Relaxed structures from a DFT study of these cases:
- a 2-atom Sb cluster on bare C54-TiSi2(001)
- a single Sb adatom on bare C54-TiSi2(001)
- a 3-atom Sb cluster on bare C54-TiSi2(001)

They can include metastable forms and reference structures, such as a clean host or a free molecule. Learned potentials proposed many of the starting structures, and made any amorphous part.

A slab (Sb3Si64Ti32), relaxed in RPBE with the first 48 atoms held:
99
Lattice="12.5473 0 0 -1.763 12.492 0 0 0 25" pbc="T T F"
Si 4.962 0.254 2
Ti 2.242 0.781 2
Si 12.07 1.307 2
Si 9.447 1.816 2
Ti 6.727 2.342 2
Si 4.008 2.869 2
Si 1.384 3.377 2
Ti 11.212 3.904 2
Si 8.493 4.43 2
Si 5.869 4.938 2
Ti 3.15 5.465 2
Si 0.43 5.992 2
Si 10.354 6.5 2
Ti 7.634 7.027 2
Si 4.915 7.553 2
Si 2.292 8.062 2
Ti -0.428 8.588 2
Si 9.4 9.115 2
Si 6.776 9.623 2
Ti 4.057 10.15 2
Si 1.338 10.676 2
Si -1.286 11.184 2
Ti 8.542 11.711 2
Si 5.822 12.238 2
Ti 0 0 4.127
Si 9.828 0.527 4.127
Si 7.204 1.035 4.127
Ti 4.485 1.562 4.127
Si 1.765 2.088 4.127
Si 11.689 2.596 4.127
Ti 8.97 3.123 4.127
Si 6.25 3.65 4.127
Si 3.627 4.158 4.127
Ti 0.907 4.684 4.127
Si 10.735 5.211 4.127
Si 8.111 5.719 4.127
Ti 5.392 6.246 4.127
Si 2.673 6.773 4.127
Si 0.049 7.281 4.127
Ti 9.877 7.807 4.127
Si 7.158 8.334 4.127
Si 4.534 8.842 4.127
Ti 1.814 9.369 4.127
Si -0.905 9.896 4.127
Si 9.019 10.404 4.127
Ti 6.299 10.93 4.127
Si 3.58 11.457 4.127
Si 0.956 11.965 4.127
Si 3.548 0.546 6.312
Si 0.906 1.066 6.295
Ti 10.745 1.563 6.299
Si 8.034 2.074 6.31
Si 5.433 2.546 6.3
Ti 2.693 3.103 6.284
Si -0.029 3.667 6.311
Si 9.903 4.154 6.317
Ti 7.184 4.678 6.332
Si 4.456 5.2 6.306
Si 1.826 5.683 6.342
Ti 3.62 7.802 6.332
Si 0.927 8.31 6.314
Si 10.825 8.833 6.285
Ti 8.074 9.379 6.308
Si 5.353 9.926 6.332
Si 2.74 10.405 6.302
Ti 0.02 10.943 6.344
Si 9.845 11.478 6.287
Si 7.238 11.953 6.321
Ti 4.511 12.485 6.274
Ti -0.866 6.251 6.381
Si 8.924 6.814 6.36
Si 6.331 7.289 6.354
Si 11.277 0.194 8.438
Si 7.677 3.265 8.442
Ti 4.989 3.81 8.449
Si 2.481 4.407 8.449
Si 3.094 9.22 8.438
Ti 10.488 10.216 8.395
Si -0.491 12.442 8.442
Ti 8.545 0.761 8.504
Si 5.814 1.217 8.48
Si 3.18 1.8 8.456
Ti 0.434 2.4 8.495
Si 10.229 2.895 8.466
Si 11.829 4.808 8.504
Ti 9.316 5.457 8.537
Si 6.521 5.916 8.502
Si 4.086 6.363 8.492
Ti 1.386 6.958 8.519
Si 8.799 8.293 8.511
Ti 5.802 8.639 8.507
Si 0.558 9.457 8.454
Si 7.629 10.716 8.461
Si 4.91 11.271 8.519
Ti 2.192 11.71 8.473
Si 11.259 7.652 8.601
Sb 7.608 7.141 10.503
Sb 0.953 4.564 10.57
Sb 10.918 6.242 10.834

A slab (Sb3Si64Ti32), relaxed in PBEsol with the first 48 atoms held:
99
Lattice="12.5473 0 0 -1.763 12.492 0 0 0 25" pbc="T T F"
Si 4.962 0.254 2
Ti 2.242 0.781 2
Si 12.07 1.307 2
Si 9.447 1.816 2
Ti 6.727 2.342 2
Si 4.008 2.869 2
Si 1.384 3.377 2
Ti 11.212 3.904 2
Si 8.493 4.43 2
Si 5.869 4.938 2
Ti 3.15 5.465 2
Si 0.43 5.992 2
Si 10.354 6.5 2
Ti 7.634 7.027 2
Si 4.915 7.553 2
Si 2.292 8.062 2
Ti -0.428 8.588 2
Si 9.4 9.115 2
Si 6.776 9.623 2
Ti 4.057 10.15 2
Si 1.338 10.676 2
Si -1.286 11.184 2
Ti 8.542 11.711 2
Si 5.822 12.238 2
Ti 0 0 4.127
Si 9.828 0.527 4.127
Si 7.204 1.035 4.127
Ti 4.485 1.562 4.127
Si 1.765 2.088 4.127
Si 11.689 2.596 4.127
Ti 8.97 3.123 4.127
Si 6.25 3.65 4.127
Si 3.627 4.158 4.127
Ti 0.907 4.684 4.127
Si 10.735 5.211 4.127
Si 8.111 5.719 4.127
Ti 5.392 6.246 4.127
Si 2.673 6.773 4.127
Si 0.049 7.281 4.127
Ti 9.877 7.807 4.127
Si 7.158 8.334 4.127
Si 4.534 8.842 4.127
Ti 1.814 9.369 4.127
Si -0.905 9.896 4.127
Si 9.019 10.404 4.127
Ti 6.299 10.93 4.127
Si 3.58 11.457 4.127
Si 0.956 11.965 4.127
Ti 2.692 3.101 6.248
Si 10.817 8.836 6.242
Si 9.858 11.471 6.244
Ti 4.509 12.486 6.242
Si 3.557 0.543 6.265
Si 0.89 1.077 6.253
Ti 10.743 1.561 6.27
Si 8.046 2.067 6.261
Si 5.421 2.554 6.256
Si -0.019 3.669 6.27
Si 9.89 4.156 6.267
Ti 7.184 4.671 6.289
Si 4.469 5.196 6.259
Si 1.814 5.684 6.298
Ti -0.864 6.252 6.327
Si 8.935 6.812 6.313
Si 6.32 7.293 6.305
Ti 3.621 7.803 6.305
Si 0.943 8.304 6.268
Ti 8.074 9.383 6.268
Si 5.363 9.92 6.285
Si 2.725 10.412 6.255
Ti 0.019 10.946 6.313
Si 7.227 11.957 6.271
Ti 10.488 10.21 8.314
Si 11.281 0.177 8.358
Ti 8.538 0.761 8.409
Si 5.809 1.252 8.387
Si 3.185 1.787 8.375
Ti 0.431 2.405 8.412
Si 10.224 2.912 8.381
Si 7.667 3.25 8.358
Ti 4.978 3.823 8.362
Si 2.474 4.415 8.362
Si 11.812 4.816 8.403
Ti 9.311 5.445 8.436
Si 6.519 5.915 8.399
Si 4.083 6.348 8.412
Ti 1.382 6.963 8.429
Si 8.827 8.282 8.405
Ti 5.809 8.629 8.415
Si 3.099 9.24 8.359
Si 0.556 9.458 8.371
Si 7.614 10.728 8.373
Si 4.926 11.237 8.419
Ti 2.208 11.715 8.382
Si -0.491 12.451 8.363
Si 11.272 7.654 8.511
Sb 7.641 7.123 10.347
Sb 0.917 4.609 10.416
Sb 10.863 6.226 10.682
